Compound & System & Theory & Remark & Result \\
\hline
C-type yttrium oxide & iron on the yttrium site, charge 0, spin 5/2, on the Y site with 6 O at a mean 2.28 Å, about S6 symmetry, nucleus: O with 1 Fe at 2.13 Å and 3 Y at 2.27 to 2.32 Å, 2.13 Å from the atom with the most spin, mean of 6 alike & HSE06 hybrid DFT & - & ¹⁷O isotropic hyperfine coupling constant -9.33 MHz; anisotropic part b of the ¹⁷O hyperfine interaction (A∥ = a$_{iso}$ + 2b) -2.39 MHz; C$_Q$(¹⁷O) -2.34 MHz; nuclear quadrupole coupling asymmetry η 0.20; net spin within the atom's Voronoi cell 0.105 electrons; integrated s spin density inside the atomic PAW sphere 0.006 electrons \\
monoclinic hafnium oxide & complex of silicon on the hafnium site and yttrium on the hafnium site, charge 0, spin 1/2, about C1 symmetry, nucleus: O with 3 Hf at 2.05 to 2.13 Å, 2.72 Å from the atom with the most spin & DD-PBE0 on HSE06 geometries & a lower, rearranged state exists & ¹⁷O isotropic hyperfine coupling constant -3.60 MHz; anisotropic part b of the ¹⁷O hyperfine interaction (A∥ = a$_{iso}$ + 2b) -2.94 MHz; C$_Q$(¹⁷O) -0.70 MHz; net spin within the atom's Voronoi cell 0.016 electrons \\
monoclinic zirconia & complex of hafnium on the zirconium site and titanium on the zirconium site, charge -2, spin 1, about C1 symmetry, nucleus: O with 2 Zr at 1.98 to 2.08 Å and 1 Ti at 2.15 Å, 2.15 Å from the atom with the most spin & DD-PBE0 on HSE06 geometries & - & ¹⁷O isotropic hyperfine coupling constant 1.32 MHz; anisotropic part b of the ¹⁷O hyperfine interaction (A∥ = a$_{iso}$ + 2b) 0.47 MHz; C$_Q$(¹⁷O) 0.34 MHz; net spin within the atom's Voronoi cell 0.019 electrons \\
alpha-alumina & platinum interstitial, charge +1, spin 1/2, about C1 symmetry, nucleus: O with 4 Al at 1.86 to 1.99 Å, 2.48 Å from the atom with the most spin & PBEsol on HSE06 geometries & - & ¹⁷O isotropic hyperfine coupling constant 4.88 MHz; anisotropic part b of the ¹⁷O hyperfine interaction (A∥ = a$_{iso}$ + 2b) 0.50 MHz; C$_Q$(¹⁷O) 2.73 MHz; net spin within the atom's Voronoi cell -0.005 electrons \\